Calculated properties

Neutral Sb on the Sc site in ScSrSb (I4/mmm, no. 139) (cell size N_atoms = 30) was studied in rev-vdW-DF2, where its electronic DOS in a window of about ±0.4 eV centered on the Fermi energy equals 0.877 states/eV per atom.

Sr substituting for Ba in Ba3Mg4Zn4 (I-42m) (1 in 9) was studied in HISS, where its electronic DOS in a window of about ±0.4 eV centered on the Fermi energy equals 0.685 states/eV per atom.

Ag substituting for Bi (site 1 of 2) in rhombohedral BaBiO3 (R-3) (12.5% Ag) was studied in DFT-PBEsol, where its electronic DOS in a window of about ±0.4 eV centered on the Fermi energy equals 0.109 states/eV per atom.

Within r2SCAN+SOC, Ba2Ti6O13 (C2/m) is found to have an electronic DOS in a window of about ±0.4 eV centered on the Fermi energy of 0.303 states/eV per atom.

Pt substituting for Ga in GaAgSc2 (Fm-3m, no. 225) (substitution level 1/8) was studied in rMS-RPBEl, where its electronic DOS in a window of about ±0.4 eV centered on the Fermi energy equals 0.694 states/eV per atom.

A neutral La vacancy in La2AsSe (I41/amd) (32-atom cell) was studied in r2SCAN+SOC, where its electronic DOS in a window of about ±0.4 eV centered on the Fermi energy equals 0.316 states/eV per atom.

Within DFT-HSE06, Ru substituting for vanadium in tetragonal IrV (substitution level 1/16) is found to have an electronic DOS in a window of about ±0.4 eV centered on the Fermi energy of 0.596 states/eV per atom.

A neutral Sr-site vacancy in ZnCuIrSr (R3m, no. 160) (cell size N_atoms = 32) was studied in HSE12s, where its electronic DOS in a window of about ±0.4 eV centered on the Fermi energy equals 0.321 states/eV per atom.

Within mBEEF, a neutral C-site vacancy (next to 4 Hf and 2 Ti) in Ti2HfC3 (I4/mmm, no. 139) (cell size N_atoms = 30) is found to have an electronic DOS in a window of about ±0.4 eV centered on the Fermi energy of 0.169 states/eV per atom.

Within HISS, Co substituting for Mn in G-phase Al12Mn (substitution level 1/4) is found to have an electronic DOS in a window of about ±0.4 eV centered on the Fermi energy of 0.219 states/eV per atom.

Neutral interstitial C in Nb4Ta4CN3 (P3m1, no. 156) (cell size N_atoms = 48) was studied in DFT-PBEsol, where its electronic DOS in a window of about ±0.4 eV centered on the Fermi energy equals 0.419 states/eV per atom.

Vanadium substituting for Pt (site 1 of 3) in Pt3TaSe6Te2 (P3m1, no. 156) (substitution level 1/9) was studied in rVV10, where its electronic DOS in a window of about ±0.4 eV centered on the Fermi energy equals 0.499 states/eV per atom, its DOS spin polarization near E_F equals 17.45 % and its largest single-site spin moment (m_max) equals 1.621 μ_B.

Mg substituting for Sc in Ru4Zr3Sc (R-3m, no. 166) (substitution level 1/4) was studied in DFT-r2SCAN, where its electronic DOS in a window of about ±0.4 eV centered on the Fermi energy equals 0.304 states/eV per atom.

Zr4PtGa3 (P4/mmm) was studied in DFT-HSE06, where its electronic DOS in a window of about ±0.4 eV centered on the Fermi energy equals 0.531 states/eV per atom.

Ge substituting for Al in NiAs-type AlAs (P63/mmc) (1 in 24) was studied in DFT-r2SCAN, where its electronic DOS in a window of about ±0.4 eV centered on the Fermi energy equals 0.198 states/eV per atom.

Within DFT-HSE06, AlInNi2Pd2Ti2 (P-4m2, no. 115) is found to have an electronic DOS in a window of about ±0.4 eV centered on the Fermi energy of 0.543 states/eV per atom.